Crystal & Symmetry & Functional & Largest screened d-shell local moment in the paramagnetic phase [μB] & max. d-shell μ$_{inst}$ [μB] & Ratio of the quasiparticle effective mass to the band mass \\
\hline
GaCo$_6$Cu$_5$ & Cmmm & PBEsol+DMFT & 1.047 & 1.640 & 2.955 \\